First-principles data

Formula; System; Method; Remark; Result
rutile tin dioxide; O-site N, total magnetic moment 0 μB for q = +5 and 1 μB for q = +4; HSE06; "it has rearranged away from the named sites; the same atoms are lower as another defect; an unsure charge correction; such values missed their lab check"; emission width at 0 K (electron capture at charge +5) 0.52 eV
the gas-phase dissociative ionization e⁻ + LaCl2(SMe) → LaCl2 + SMe⁺ (rearranged) + 2 e⁻; -; B2GP-PLYP-D3(BJ)//ωB97X-D3(BJ); not checked against measurements; thermochemical threshold energy at 0 K 11.63 eV